compound, symmetry, system, method, lowest zone-centre optic mode frequency (negative when imaginary) [1/cm]
GeC, P3m1, at 20 GPa, PET-OMat-S (machine-learned potential), 99.30